DFT results

| Formula | Space group | System | Theory | Remark | Substitution energy [eV] |
|---|---|---|---|---|---|
| alpha-GeTe | R3m, rhombohedral | Rh_Ge defect, on 1 of 16 sublattice sites | rev-vdW-DF2 | doubtful: it includes the strain energy of another functional's geometry | 0.6 |
| Hf3Co2Au3 | P-62m, hexagonal | Pt_Au defect, on 1 of 9 sublattice sites | DFT (r2SCAN) | - | -1.0 |
| CaRuO4 | I41/amd, tetragonal | Ir_Ru defect, on 1 of 8 sublattice sites | DFT (r2SCAN) | doubtful: two programs disagree under PBEsol | 2.1 |
| Nb5Al | C2/m, monoclinic | Sn_Al defect, on 1 of 4 sublattice sites | DFT (r2SCAN) | - | 0.0 |
| A15 Nb3Pt | Pm-3n | Ni substituting for Pt, 1 in 8 | DFT-PBEsol | - | 1.4 |
| Au5Ag5Sn2 | C2/m | In substituting for Sn, 1 in 6 | SevenNet-l3i5 (machine-learned potential) | - | -0.3 |
| Mg4RhCu3 | P4/mmm, tetragonal | Au_Rh defect, on 1 of 4 sublattice sites | DFT-PBEsol | - | -0.3 |
| LaAl3Si | I4mm, tetragonal | Ga_Al defect (5-fold site), on 1 of 15 sublattice sites | DFT (r2SCAN) | - | -0.4 |
| orthorhombic La2CuO4 | - | N_O defect (6-fold site), on 1 of 16 sublattice sites | SevenNet-0 (machine-learned potential) | - | 3.7 |
| Sr2TeH2 | I4/mmm, tetragonal | I_Te defect, on 1 of 9 sublattice sites | vdW-DF-cx | doubtful: it includes the strain energy of another functional's geometry | 0.2 |
| Ni2In3 | P-3m1, trigonal | Bi_In defect (11-fold site), on 1 of 18 sublattice sites | DFT-PBEsol | - | 0.8 |
| CaRh2GaSi | I4mm | Sn substituting for Ga, 1 in 5 | DFT-PBEsol | - | 0.4 |
| YAl3C3 | P63/mmc, hexagonal | Pb_Al defect (3-fold site), on 1 of 18 sublattice sites | hybrid DFT (HSE06) | doubtful: it includes the strain energy of another functional's geometry | 5.0 |
| PbSnS3 | Pnma | Bi substituting for Sn, 1 in 8 | r2SCAN+rVV10 | - | 1.4 |
| MgLaNi4 | F-43m | Cd substituting for Mg, 1 in 4 | DFT (LDA) | - | 0.1 |
| NbMo2ReTe8 | Pmm2 | Se substituting for Te (site 4 of 4), 1 in 32 | rVV10 | - | -0.5 |